Computed values

| compound | method | remark | result |
|---|---|---|---|
| the reaction Ru(CH2CHCHCH2)* + O* → Ru(CH2CHCCH2)* + OH* on Ru(10-15) | harmonic transition-state theory on optB88-vdW//rev-vdW-DF2 | the same calculation in rev-vdW-DF2 missed its lab check on barriers | log10 of the forward rate constant in s⁻¹ (200 °C, per site at unit coverages) -7.9; log10 of the forward rate constant in s⁻¹ (300 °C, per site at unit coverages) -4.3; log10 of the forward rate constant in s⁻¹ (400 °C, per site at unit coverages) -1.7; log10 of the backward rate constant in s⁻¹ (300 °C, per site at unit coverages) 0.4 |
| Al(CH3)2(a) + MoF6(a) → Al(CH3)2F(a) + MoF5(a) on a Mo(110) surface | harmonic transition-state theory on optB88-vdW//rev-vdW-DF2 | the same calculation in rev-vdW-DF2 missed its lab check on barriers; an adsorbed state has a lower form, perhaps behind a barrier; only an estimate, as no saddle converged | log10 of the forward rate constant in s⁻¹ (200 °C, per site at unit coverages) 13.0; log10 of the forward rate constant in s⁻¹ (300 °C, per site at unit coverages) 13.1; log10 of the forward rate constant in s⁻¹ (400 °C, per site at unit coverages) 13.1 |